Computed values

r2SCAN+rVV10 with HSE06 band edges predicts that rhombohedral Ni3S2(01-12) deposited on cubic SrN2O6(110), fit 2 (remark: this method failed a lab check: a barrier's change between two metals on one substrate) has an n-type barrier height of 0.851 eV and a p-type barrier height of 4.93 eV.
HSE06 hybrid DFT predicts that SeO2 (P42/mbc) has a computed lowest direct bandgap of 5.34 eV and a computed fundamental gap including spin–orbit effects of 5.05 eV.
r2SCAN meta-GGA gives Sn on In2AsP(001) an interface energy E_int of 0.339 J/m^2.
r2SCAN+rVV10 predicts that trigonal Si3N4(10-10) with a cubic CoSi2(111) overlayer (remark: this method failed a lab check: work of separation) has a work of separation per unit area of 2.25 J/m^2.
r2SCAN+rVV10 predicts that Cu(111)/Sn-ended CaSnO3(010) (remark: this method failed a lab check: a work of adhesion's change between two substrates) has an interface separation energy of 1.63 J/m^2, an interfacial work of adhesion (bounded above by 2γ of the metal) of 1.63 J/m^2 and a contact angle θ of 96.8 degrees.
r2SCAN+rVV10 gives fcc Cu(110) with a tetragonal Ti5Te4(110) overlayer, fit 4 a work of separation per unit area of 1.53 J/m^2, a shortest nearest-neighbor distance across the interface of 2.42 Å and a work function difference (Ti5Te4 minus Cu) of -0.757 eV.
r2SCAN+rVV10 with HSE06 band edges predicts that full-Heusler Co2FeSi(111) deposited on cubic Rb2PbCl6(111) (remark: this method failed a lab check: a barrier's change between two metals on one substrate) has an n-type barrier height of -0.434 eV and a p-type barrier height of 2.71 eV.
r2SCAN+rVV10 gives cubic K2Pt(111) with a hexagonal Ti2AlC(0001) overlayer (remark: this method failed a lab check: work of separation) a work of separation per unit area of 1.96 J/m^2.
r2SCAN+rVV10 with HSE06 band edges gives the orthorhombic AlInN2(010) [wurtzite (10-10)]/matlockite-type CaHBr(001) heterojunction a valence band offset ΔEv (positive if lower in CaHBr) of 1.90 eV and a conduction band offset ΔEc (positive if lower in CaHBr) of -0.737 eV.
r2SCAN+rVV10 predicts that tetragonal SnO2(100) with a tetragonal Na2HgO2(001) overlayer has a work of separation per unit area of 0.412 J/m^2, a shortest nearest-neighbor distance across the interface of 2.44 Å and an interfacial dipole shift of -2.27 eV.
r2SCAN+rVV10 with HSE06 band edges predicts that the MgCl2/GeI2 vdW heterojunction has a conduction band offset ΔEc (positive if lower in GeI2) of 1.79 eV.
r2SCAN+rVV10 gives P6322 Ni3N(0001) on Pmmn Cu3Al(100) a work of separation per unit area of 4.43 J/m^2, a shortest nearest-neighbor distance across the interface of 2.45 Å and a work function difference (Ni3N minus Cu3Al) of 0.484 eV.
r2SCAN+rVV10 predicts that trigonal CaZn2As2(0001) with a hexagonal Na3As(0001) overlayer, fit 2 has a work of separation per unit area of 0.752 J/m^2, a shortest nearest-neighbor distance across the interface of 2.45 Å and an interfacial dipole shift of -2.29 eV.
r2SCAN+rVV10 predicts that rhombohedral Ga2O3(01-12) with a monoclinic HfSe3(001) overlayer has a work of separation per unit area of 0.421 J/m^2, a shortest nearest-neighbor distance across the interface of 2.95 Å and an interfacial dipole shift of -0.648 eV.
r2SCAN+rVV10 gives rhombohedral RbErS2(0001) with a cubic Ca(111) overlayer (remark: this method failed a lab check: work of separation) a work of separation per unit area of 0.126 J/m^2.
r2SCAN+rVV10 gives tetragonal Cu2CdSiTe4(001) with a hexagonal NiSb(10-11) overlayer (remark: this method failed a lab check: work of separation) a work of separation per unit area of 1.08 J/m^2.
r2SCAN+rVV10 predicts that Ia-3d Gd3Ga5O12(110) on F-43m ZnTe(110) has a work of separation per unit area of 0.762 J/m^2, a shortest nearest-neighbor distance across the interface of 1.91 Å and an interfacial dipole shift of -0.667 eV.
r2SCAN+rVV10 predicts that tetragonal SmSF(001) with a tetragonal WO3(001) overlayer has a work of separation per unit area of 0.592 J/m^2 and a shortest nearest-neighbor distance across the interface of 2.38 Å.
r2SCAN+rVV10 gives the LaOBr/PdSe2 vdW heterojunction an interlayer adhesion energy of 11.2 meV/Å², a d_int of 3.33 Å and a dipole-induced potential step at the interface of -0.108 eV.
r2SCAN+rVV10 with HSE06 band edges predicts that the cubic PbSe(110)/cubic ScPtSb(110) heterojunction has a valence band offset ΔEv (positive if lower in ScPtSb) of -1.00 eV and a conduction band offset ΔEc (positive if lower in ScPtSb) of -1.47 eV.
r2SCAN+rVV10 gives P63/mmc MnAs(10-11) on P-3m1 ZrS2(0001) a shortest nearest-neighbor distance across the interface of 2.51 Å and an interfacial dipole shift of -1.82 eV.
r2SCAN+rVV10 gives tetragonal NiSi3P4(100) with a eulytine-type Bi4Ge3O12(100) overlayer a work of separation per unit area of 1.44 J/m^2, a shortest nearest-neighbor distance across the interface of 1.59 Å and an interfacial dipole shift of 0.707 eV.
r2SCAN+rVV10 with HSE06 band edges predicts that body-centered cubic Ta(110) deposited on tetragonal InPS4(100) (remark: this method failed a lab check: a barrier's change between two metals on one substrate) has an n-type barrier height of 1.55 eV and a p-type barrier height of 1.92 eV.
r2SCAN meta-GGA predicts that Ca3Lu4O9 (#155) has an ε_misfit on Si(111) (best match with symmetry retained) of 16.8 %, a minimum matching area on Si(111) within 2% lattice mismatch of 116 Å², a misfit strain for the best simple symmetry-preserving match to Si(111) of 16.8 % and a strain ε at the optimal simple lattice match with Si(111) of 16.8 %.
r2SCAN+rVV10 gives trigonal HfTe2(0001) with a rhombohedral PtTe(0001) overlayer a work of separation per unit area of 0.445 J/m^2, a shortest nearest-neighbor distance across the interface of 3.80 Å and a work function difference (PtTe minus HfTe2) of -0.0688 eV.
r2SCAN+rVV10 with HSE06 band edges gives the trigonal CaMg2N2(0001)/monoclinic Nb2O5(001) heterojunction a valence band offset ΔEv (positive if lower in Nb2O5) of 2.71 eV and a conduction band offset ΔEc (positive if lower in Nb2O5) of 1.91 eV.
r2SCAN+rVV10 gives orthorhombic Rb2S5(001) with a cubic TiN(100) overlayer (remark: this method failed a lab check: work of separation) a work of separation per unit area of 1.14 J/m^2.
r2SCAN+rVV10 gives cubic PbS(100) with a cubic CoSi(110) overlayer, fit 2 (remark: this method failed a lab check: work of separation) a work of separation per unit area of 0.929 J/m^2.
r2SCAN+rVV10 gives cubic K2Se(111) with a fcc Cu(111) overlayer (remark: this method failed a lab check: work of separation) a work of separation per unit area of 0.428 J/m^2.
r2SCAN+rVV10 with HSE06 band edges gives the cubic PbSe(111)/cubic Si(111) heterojunction, fit 3 a valence band offset ΔEv (positive if lower in Si) of 0.510 eV and a conduction band offset ΔEc (positive if lower in Si) of -0.295 eV.
r2SCAN+rVV10 gives tetragonal CuGaS2(110) with a rhombohedral RbErO2(10-14) overlayer a work of separation per unit area of 0.746 J/m^2, a shortest nearest-neighbor distance across the interface of 1.83 Å and an interfacial dipole shift of -2.23 eV.
r2SCAN+rVV10 gives trigonal Pd3P2S8(0001) with a face-centered cubic Al(100) overlayer (remark: this method failed a lab check: work of separation) a work of separation per unit area of 0.0351 J/m^2.